Simulation summary

compound & space group & case & method & result \\
\hline
Rh$_{2}$Si & Pnma & - & r2SCAN & work of adhesion to MgO(001) (r2SCAN) 0.59 J m⁻²; interface energy with MgO(001) (r2SCAN) 2.70 J m⁻²; W$_{adh}$/(2γ_film) on MgO(001) calculated with r²SCAN 0.13 \\
SrInGe & P4/nmm & partner: MgO(001), face: (0 0 1) & r2SCAN & work of adhesion to MgO(001) (r2SCAN) 0.21 J m⁻²; W$_{adh}$/(2γ_film) on MgO(001) calculated with r²SCAN 0.23; interface energy with MgO(001) (r2SCAN) 1.35 J m⁻² \\
Ti$_{2}$Sn$_{3}$ & Cmce & - & r2SCAN & work of adhesion to MgO(001) (r2SCAN) 0.48 J m⁻²; W$_{adh}$/(2γ_film) on MgO(001) calculated with r²SCAN 0.20 \\